compound; space group; functional; result
BeCdSi2Bi4; I-4; HSE06; average DOS within approximately ±0.2 eV of the Fermi level 0.010 states/eV per atom
tetragonal ReAlGe; No. 129; r2SCAN-L; V/N 14.4 Å³/atom